Br₅CsTl₄ (space group P4/m) was studied in GGA-PBE, where its formation energy equals -1.02 eV per atom.